DFT results

orthorhombic Pt₅Ge₂As₃ in No. 62, without spin polarization / r2SCAN+rVV10 / cell volume per atom: 17 A^3/atom
monoclinic V₂NbCrLi₂O₈ in No. 15 / r²SCAN (remark: the magnetic order is undecided) / largest atomic magnetic moment: 2.36 μB / saturation magnetization: 0.00 T / magnetic energy difference ΔE = E_other − EFM (lowest-energy other order): -39 meV per magnetic atom
tetragonal CrV₂Zr₃As₃ in No. 139 / GGA-PBEsol / cell volume per atom: 16 A^3/atom
orthorhombic Zn₂SrAsP in No. 62 / r²SCAN / cell volume per atom: 21 A^3/atom
orthorhombic AsTeCl in No. 62 / HSE / computed band-gap energy: 1.1 eV
cubic BiCdNa in No. 216 / vdW-DF-cx / net spin moment: 0.0 μB/atom
triclinic MgB₃N₃Se in No. 2 / diffusion Monte Carlo on cohesion (with LDA's fixed nodes, against r2SCAN) / cohesive energy correction ΔE_coh from diffusion quantum Monte Carlo: -0.03 eV per atom
hexagonal RuAu₂O₃ in No. 191 / r²SCAN / net spin moment: 0.0 μB/atom